Computed values

[r2SCAN meta-GGA] (001) KRh2As2 surface (#139): surface energy = 0.4 J/m²
[r2SCAN meta-GGA] Nb2B (#140): shear modulus = 157 GPa, Young's modulus = 383 GPa
[HSE06+D3] Ge4Se7F2 (#5): volume = 25 Å³ per atom
[r2SCAN meta-GGA] (11-23) Ba4Zn4Ge19 surface (#161) (remark: perhaps lowered by a distortion): surface energy = 0.8 J/m²
[HSE06 hybrid DFT] RbCdAs (P4/nmm): calculated band gap = 0.8 eV
[r2SCAN+rVV10] (201) Tl3ScIn2Se6 surface (#12): surface energy = 0.4 J/m²
[r2SCAN meta-GGA] KLaTh2Te4 (#166): energy of formation = -1.5 eV per atom
[HSE06 hybrid DFT] Mg17Co3O20 (#87): energy of formation = -2.6 eV per atom
[r2SCANh] Sr16Ag2Zr3Ti11O46(O2) (#1): net moment = 0.0 μB per atom
[r2SCAN, with faces that a learned potential relaxed and DFT didn't] Gd2Mo3O12 (#198): formation energy of a 5 nm particle, from slabs that a learned potential relaxed and DFT didn't = -2.562 eV per atom
[r2SCAN meta-GGA] AgCuCdGaS4 (#82) (remark: the magnetic order is undecided): largest atomic moment = 0.23 μB, magnetisation = 0.05 T, size of the spin polarisation at Fermi level = 44 %, lead of parallel spins over the best other order = 0.0 meV per magnetic atom
[DFT (PBEsol)] (311) Ta2ReZn surface (#225): work function = 4.6 eV